DFT results

| Compound | Symmetry | Functional | Average volume per atom [Å^3/atom] |
|---|---|---|---|
| Ca2SnSe3 | P-3m1 | OFR2 | 26 |
| monoclinic MgZn3Se2Te2 | C2, monoclinic | GGA-PBEsol | 26 |
| cubic Ag3AuIn8 | Pm-3m, cubic | GGA-PBEsol | 23 |
| monoclinic Mg4HgO5 | C2/m, monoclinic | PET-MAD-S 1.6 (machine-learned potential) | 10 |
| tetragonal La2O | P4/mmm, tetragonal | LDA | 22 |
| monoclinic Zn2Sn2AsSb3 | C2, monoclinic | SevenNet-l3i5 (machine-learned potential) | 31 |
| tetragonal CaPdAuGa2 | I-4m2, tetragonal | r²SCAN | 20 |
| Sr2CaInO | P4/mmm | MACE-MPA-0 (machine-learned potential) | 27 |